Task: estimate the r²SCAN result for Pd_i migration in hexagonal La2O3 (path: the lowest for long-range travel within one plane, charge +2) (remark: a rival form or path lies close; not checked against measurements).
Answer: migration barrier at a hydrostatic volumetric strain of -1.5% 1.823 eV, migration barrier at a hydrostatic volumetric strain of +1.5% 1.661 eV, Em at -2% biaxial (001) in-plane strain 1.578 eV, Em at +2% biaxial (001) in-plane strain 1.834 eV, diffusion barrier for the most favourable orientation under uniaxial [100] loading, strain -1% 1.739 eV and diffusion barrier for the most favourable orientation under uniaxial [100] loading, strain +1% 1.737 eV